Computed values

[DFT (r2SCAN)] hexagonal WN [P-6m2, No. 187], under +1.8% shear between [1-100] and [11-20]: softest optical mode frequency at q = 0 (negative if unstable) = 462.1 cm-1
[DFT (r2SCAN)] B-type Sc2O3, uniaxial strain ε = +0.75% along [001]: softest optical mode frequency at q = 0 (negative if unstable) = 118.7 cm-1, mean high-frequency relative permittivity = 4.630, n_∞ (orientational average) = 2.152 [expt.: unstrained Sc2O3 (Ia-3): electronic permittivity = 4 (from n squared), refractive index = 1.91]
[MACE-MPA-0 (machine-learned potential)] IrC [P63/mmc, No. 194]: softest optical mode frequency at q = 0 (negative if unstable) = -788.6 cm-1
[hybrid DFT (HSE06)] Hf3FeAl4 [P4/mmm]: softest optical mode frequency at q = 0 (negative if unstable) = 68.65 cm-1
[rVV10] PbCdBr2I2 [C2/m]: softest optical mode frequency at q = 0 (negative if unstable) = 29.64 cm-1
[DFT (r2SCAN)] ordered Sn0.3Si0.7 [I-4m2, No. 119], external pressure of 1 GPa: softest optical mode frequency at q = 0 (negative if unstable) = 36.58 cm-1
[DFT-LDA] BaAgBi [P63/mmc, No. 194]: softest optical mode frequency at q = 0 (negative if unstable) = 23.16 cm-1
[DFT (r2SCAN)] Y2ScRh3Ni3In3 [Imm2], -0.5% biaxial strain in the (010) plane: softest optical mode frequency at q = 0 (negative if unstable) = 57.59 cm-1